Calculated properties

gas-phase dissociation RuCp(CO)2⁻ → Ru(CO)2 + Cp⁻
functional: ωB97M-V//ωB97X-D3(BJ)
remark: not checked against measurements
0 K dissociation energy: 4.10 eV

gas-phase dissociation SbCl2(OEt)⁺ → SbCl2⁺ + OEt
functional: ωB97M-V//ωB97X-D3(BJ)
remark: not checked against measurements; a structure keeps a stray imaginary mode; the ion is at best metastable
0 K dissociation energy: 1.73 eV

gas-phase dissociation GaEtCl⁻ → GaCl + C2H5⁻
functional: ωB97M-V//ωB97X-D3(BJ)
remark: not checked against measurements
0 K dissociation energy: 2.76 eV

reaction CClBrI⁺(g) → CClBr⁺(g) + I(g)
functional: ωB97M-V//ωB97X-D3(BJ)
remark: not checked against measurements
0 K dissociation energy: 2.81 eV

gas-phase dissociation Ir(thd)(CO)2⁺ → Ir(CO)2⁺ + thd, thd: 2,2,6,6-tetramethyl-3,5-heptanedionato
functional: ωB97M-V//ωB97X-D3(BJ)
remark: not checked against measurements; a ground state's spin is unsure
0 K dissociation energy: 5.17 eV

rearranged TiCl3(O2CH)⁺ → TiCl2(O2CH) + Cl⁺ (gas phase)
functional: ωB97M-V//ωB97X-D3(BJ)
remark: not checked against measurements
0 K dissociation energy: 5.38 eV

separation of Mg(O2CH)⁺ into Mg⁺ and O2CH fragments in vacuum
functional: ωB97M-V//ωB97X-D3(BJ)
remark: not checked against measurements
0 K dissociation energy: 4.36 eV

gas-phase dissociation Ir(MeCp)(C2H4)2⁻ → Ir(C2H4)2⁻ + MeCp
functional: ωB97M-V//ωB97X-D3(BJ)
remark: not checked against measurements; the ion is at best metastable
0 K dissociation energy: 2.41 eV

reaction InBr3⁺(g) → InBr2⁺(g) + Br(g)
functional: ωB97M-V//ωB97X-D3(BJ)
remark: not checked against measurements
0 K dissociation energy: 0.71 eV

the gas-phase dissociation TiCpMe⁺ → TiCp + CH3⁺
functional: ωB97M-V//ωB97X-D3(BJ)
remark: not checked against measurements; a ground state's spin is unsure
0 K dissociation energy: 6.58 eV

gas-phase dissociation InH(NMe2)⁺ → InH + NMe2⁺
functional: ωB97M-V//ωB97X-D3(BJ)
remark: not checked against measurements; a ground state's spin is unsure; the ion is taken intact, though it has a lower isomer
0 K dissociation energy: 3.41 eV

gas-phase dissociation AcOtBu⁻ (in loosely held pieces) → (CH3)3COC(O)CH2 + H⁻, parent molecule: tert-butyl acetate
functional: ωB97M-V//ωB97X-D3(BJ)
remark: not checked against measurements; the ion is at best metastable
0 K dissociation energy: 3.21 eV